{"compound": "SnFe3", "space_group": "No. 225", "system": "Sn-site In, 1 in 8", "method": "PET-OMat-S (machine-learned potential)", "substitution energy [eV]": 0.53}
{"compound": "ordered CuAl0.5Ga0.5Se2", "space_group": "No. 82", "system": "Se-site Bi, 1 in 16", "method": "DFT (r2SCAN)", "remark": "doubtful: it includes the strain energy of another functional's geometry", "substitution energy [eV]": 2.50}